Calculated properties

DFT (r2SCAN) run on Co1 Cr2 (Fd-3m) (remark: without LO-TO splitting) finished: maximum zone-center phonon frequency (no LO-TO splitting) = 308 cm-1
HSE06+D3 run on Ag1 H1 S1 (Aem2), +1.5% biaxial strain parallel to (100) finished: a-axis lattice constant = 4.605 angstrom, b = 7.686 angstrom, c = 6.515 angstrom, crystal density = 4.059 g/cm³, mean nearest-neighbour distance = 1.689 angstrom, shortest Ag–X distance (X in the first shell) = 2.371 angstrom